Simulation summary

Task: estimate the GGA-PBEsol result for a single Mo atom adsorbed on graphene (unreacted adsorbed state) (remark: the same calculation in r2SCAN+rVV10 missed its lab check).
Answer: adatom binding energy Eb, free-atom reference (positive = bound) 0.80 eV

Task: estimate the r2SCAN+rVV10 result for the band of the twist of SiH2 bonded to N and O (mixed with the C-C stretch of CH3 bonded to C; one mode per cell) at the reacting site before the step O-SiH2(NHtBu)* + H2O → O-SiH2(OH)* + tBuNH2 (earlier: SiH2(NHtBu)2 binds at O-H and loses NHtBu as tBuNH2) on a-InGaZnO₄ with 6.9 surface OH sites per nm² (1.2 nm² per periodic cell) (remark: not checked against measurements; one small patch, and a learned potential made the glass).
Answer: IR intensity per cell from the dynamic dipole normal to the surface 0.5 km/mol

Q: What does ωB97M-V/C-PCM//B3LYP-D4 give for the aqueous Si(SiH₃)₃–Br + H₃O⁺ acid hydrolysis reaction (Si–Br cleavage, cluster model of Si following a halogen etch) (4 added explicit waters, c(etchant) = 1 mol/L, along the associative path) (remark: this method missed its lab check; rough, as its top isn't a saddle; probably too high, as the hydronium must stay beside the bond)?
A: The Gibbs free energy barrier at 25 °C (largest rise from the reactants or any preceding minimum) is 64.9 kJ/mol and the log₁₀(k_TST/s⁻¹) per bond (25 °C, [etchant] = 1 M) is 1.4.

Q: What does GGA-PBEsol give for Ru [P63/mmc] (in tension along [2-1-13], other stresses relaxed) (remark: not checked against measurements; in r2SCAN an instability sets in before the peak)?
A: The engineering strain corresponding to the ideal tensile strength is 11.3 %.

Q: What does r²SCAN give for an In atom (bonded to 6 O; 3.59 Å from the defect) at an O vacancy holding one H (charge +1; as H on metal; the missing O was bonded to 2 In and 1 Ga; nearest metals Ga at 1.8 Å, In at 2.2 Å, In at 2.3 Å, In at 3.6 Å and Ga at 3.7 Å) in amorphous In-Ga-Zn oxide (In:Ga:Zn = 3:2:1) (remark: not checked against measurements; a learned potential made the glass; without the cell's charged background, about 0.2 eV higher per unit of positive charge; with the core hole its sign may differ)?
A: The In 1s BE shift (initial state only) vs. mean In BE of the defect-free film is 0.04 eV and the initial-state In 1s core-level shift (CLS) from the same atom's binding energy in the pristine structure is 0.13 eV.

Q: What does LC-ωPBE-D3(BJ)/SMD//B3LYP-D4 give for aqueous-phase scission of the germanium–oxygen bond in Ge(SiH₃)₃-OH (a molecular model for SiGe) by H₂O₂ (whose oxygen–oxygen bond stays intact) (microsolvated by 3 additional H2O, c(etchant) = 1 mol/L, direct path without an adduct) (remark: this method missed its lab check; the change with temperature is unreliable)?
A: The log₁₀(k_TST/s⁻¹) per bond (80 °C, [etchant] = 1 M) is -3.9.

Task: estimate the ωB97M-V//r2SCAN+rVV10 with a CCSD(T) cluster correction result for the reaction O-AlMe(OiPr)* + OH → O-Al(OH)(OiPr)* + Me (ligand's substitution by a radical; following O-H* + AlMe2(OiPr) → O-AlMe(OiPr)* + CH4; the grafted Al is bonded to one O and one OH of the surface) on α-cristobalite SiO2(101) with 4.9 single silanols per nm² (1.63 nm² cell) (remark: not checked against measurements; an electron probably moves on adsorption; the surface has already gained unpaired spins).
Answer: adsorption energy of the reactant before it reacts (negative values mean binding) -1.64 eV

Task: estimate the r2SCAN on r2SCAN+rVV10 geometries result for a surface Si atom (bonded to Cl and 2 Si, and to C of the adsorbate; 1.9 Å below the adsorbate-free surface's top heavy atom; one of 2 alike) beside reacted CH2 (inserted into a surface Si-Si bond) on 2×1-reconstructed Si(100) slab with both atoms of every dimer singly Cl-terminated (adsorbate coverage of 0.85 per nm²) (remark: other products may be lower).
Answer: ground-state partial charge on Si from Bader analysis 1.44 e and q_Bader(Si) with the core hole (hole charge included) 0.26 e

Q: What does r2SCAN+rVV10 give for an isolated slab of 5 cation layers cleaved from bulk Fm-3m fluorite CeO₂ parallel to (111) (after adsorption of 3 HF per 51 Å² on each of the two surfaces) (remark: not checked against measurements)?
A: The cation-plane spacing d(1–2), numbered from the outermost plane, mean of top and bottom is 3.139 Å and the cation-plane spacing d(2–3), numbered from the outermost plane, mean of top and bottom is 3.135 Å.

Task: estimate the LAK on r2SCAN geometries result for a Zn atom (bonded to 3 O; to 4 O without the defect; 1.70 Å from the defect) at an O vacancy (charge 0; the missing O was bonded to 3 Zn; nearest metals Zn at 1.5 Å, Zn at 1.7 Å, Zn at 1.7 Å, Zn at 2.9 Å and Zn at 3.2 Å) in amorphous InZnO_x (In/Zn = 1/2) (remark: such values missed their lab check; a learned potential made the glass).
Answer: ⁶⁷Zn quadrupole coupling constant (C_Q) -21.7 MHz

Task: estimate the ωB97M-V/SMD//B3LYP-D4 result for the aqueous oxidation of the Ge-Ge bond of Ge(OGeH3)(GeH3)2-GeH3 (a cluster model of germanium under its native oxide) by peracetic acid (explicit solvation by 3 extra waters, 1 molar etchant, oxidation in more than one elementary step) (remark: this method missed its lab check).
Answer: electronic energy ΔE of the prereaction complex referenced to the free reactants -49.3 kJ/mol, electronic energy of the first transition state (Ge-O bond formation) relative to the separated reactants 14.3 kJ/mol, ΔE_elec of the intermediate (adduct) vs. separated reactants -42.7 kJ/mol and electronic energy of the post-reaction complex with respect to the separated reactants -424.6 kJ/mol

Q: What does RPBE//rev-vdW-DF2 give for the reaction cyclo[C(CH3)CH2CH2CHCH]* → MeCpH* + H* on Al-terminated D023-ZrAl3(110) (MeCpH: 1-methylcyclopentadiene)?
A: The energy barrier for the surface reaction from the adsorbed initial state is 1.34 eV.

Task: estimate the r²SCAN result for MgZnO₂ (Pmc21) with 6.25% of the Mg sites occupied by Sb (1.3×10²¹ cm⁻³) (ordered alloy, periodic neutral dopants, undoped r2SCAN lattice, site symmetry m, no SOC) (remark: not checked against measurements; another form is close in energy, and other methods may prefer it).
Answer: rigid-band EF − E_CBM of the pure host at equal electron concentration 1.096 eV and Fermi-level density of states N(EF) for the same number of electrons in rigid host bands 2.3e+21 per eV per cm³

Task: estimate the LAK on r2SCAN geometries result for an O atom (bonded to 4 In; 2.95 Å from the defect) at an O vacancy (charge 0; the missing O was bonded to 3 In; nearest metals In at 1.7 Å, In at 2.1 Å, In at 2.5 Å, In at 3.1 Å and In at 3.1 Å) in amorphous In-Ga-Zn-O (In:Ga:Zn = 4:1:1) (remark: such values missed their lab check; a learned potential made the glass; it may ionize in a larger cell; the sign means little, as η is near 1).
Answer: ¹⁷O quadrupolar coupling constant C_Q -1.95 MHz

Q: What does r2SCAN+rVV10 give for the band of the antisymmetric Al-N stretch of NH bonded to three Al (one mode per cell) at the reacting site after the step N-H* + Hf(NEtMe)4 → N-Hf(NEtMe)3* + HNEtMe on NH₂/H-terminated AlN(101̄0) (one NH₂ on each surface Al, one H on each surface N) (0.9 nm² per periodic cell) (remark: noisy force constants; the product may have lower forms)?
A: The bond-projected interatomic force constant in Cartesian coordinates is 9.5 eV/Å² and the relative contribution of the named vibration to the band is 74 %.

Task: estimate the r2SCAN+rVV10 result for a shorted capacitor of polar (Pca21) HfO2 (001) between W(110) electrodes (8 cation planes thick, bcc W strained to fit the film, abrupt single-domain model, polarization counted from cubic fluorite, with 1/2 O removed for each outermost cation at its top interface, polarized away from the top interface) (remark: not checked against measurements).
Answer: out-of-plane polarization change ΔPz from cubic fluorite to the film-center structure at zero field 58.7 μC/cm2, electric displacement D at the film center 60.0 μC/cm2, mid-film ε⊥ (vs. bulk clamped to the film's in-plane lattice) -0.2 % and mean out-of-plane polar cation–anion displacement δz in the bulk crystal 0.29 Å

Task: estimate the r2SCAN-D4/SMD//B3LYP-D4 result for the breaking of the Si-N bond by HF₂⁻(aq) in SiN_x modeled as the cluster Si(NH₂)₂(OH)-NHSiH₃ (2 added explicit waters, c(etchant) = 1 mol/L, along the associative path) (remark: this method missed its lab check; the change with temperature is unreliable; probably overstates the barrier, as another protonated group would leave first; ωB97M-V's Si-N barriers are far below those from measured etch rates).
Answer: log₁₀(k_TST/s⁻¹) per bond (80 °C, [etchant] = 1 M) 2.7

Q: What does r²SCAN give for Ca on Si's site in NiSi2 [Fm-3m] (remark: not checked against measurements)?
A: The dissolution energy of Ca with elemental bulk Ca and Si as reference states is 1.24 eV.

Task: estimate the PBE0-D3(BJ)//ωB97X-D3(BJ) result for the prereaction complex for the ligand exchange ScBr₃(g) + SiCl(CH₃)₃(g) → ScBr₂Cl(g) + SiBr(CH₃)₃(g) (singlet state) (remark: not checked against measurements).
Answer: H(298 K) − ΣH(free reactants, 298 K) -99.2 kJ/mol

Task: estimate the ωB97M-V/SMD//B3LYP-D4 result for the second transition state in the aqueous oxidation of the Ge-Si bond of GeH(SiH3)(OH)-SiH3 (a cluster model of SiGe) by peracetic acid with HF (3 further explicit waters, etchant at 1 mol/L, its parts already together, multistep oxidation; at this point: Ge-O forms, Ge-Si breaks, O-O breaks and 3 H transfers).
Answer: Wiberg bond index of the Ge–Si bond to the leaving group 0.71, partial charge on the central Ge from IAO population analysis 0.36 e, IAO atomic charge on the departing Si atom 0.70 e and Ge-O WBO (bond being formed) 0.15

Task: estimate the HSE06 result for O on N's site with added H near the interface of pseudomorphic Al0.25Ga0.75N on GaN(0001) (4.2 Å into the GaN from interface 1, the Ga face, (0001), of GaN against Al0.25Ga0.75N) (remark: one site in one model; this method missed its lab check).
Answer: 69Ga isotropic hyperfine interaction at the main spin-bearing atom, charge state +1 861.9 MHz

Task: estimate the HSE06 result for a vacancy on the Si site near the interface of SiO₂ on the polar faces of 4H-polytype SiC, model 3 (Si-face 4H-SiC (0001) with SiO₂, interface 1, site 0.6 Å inside the 4H-SiC bonded to 3 C atoms and 1 O atoms) (remark: one site in one model; a metastable level; includes a wider rearrangement of the stack; this method missed its lab check; includes rebonding).
Answer: vertical (-1 → -2) level relative to the valence band maximum of 4H-SiC 3.12 eV, relaxation energy after the vertical transition from charge -1 to -2 1.01 eV, vertical (-2 → -1) level relative to the valence band maximum of 4H-SiC 1.56 eV, relaxation energy after the vertical transition from charge -2 to -1 0.56 eV and total mass-weighted displacement, -1/-2 10.6 amu^½ Å

Q: What does r²SCAN give for interstitial Cu at the interface between SiO₂ and Si₀.₇₅Ge₀.₂₅(001) strained to the Si lattice (2.3 Å into the Si0.75Ge0.25 from interface 2, bonded to 1 Ge + 5 Si at charge +1, Fermi level at the VBM of Si0.75Ge0.25, against fcc Cu) (remark: one site in one model; not checked against measurements)?
A: The defect formation energy in charge state +1 is 1.16 eV.

Q: What does r²SCAN give for a self-supporting film (orientation (001), thickness 2.88 nm) of Al₃Hf [I4/mmm] (Al3Ti-type (D022), 13 atomic planes, Al-terminated top and bottom, 300 K, transport direction [010], resolved by projection onto atomic spheres)?
A: The layer-resolved ballistic conductance fraction (layer 7 from the top, Al plane) is 2.6 %.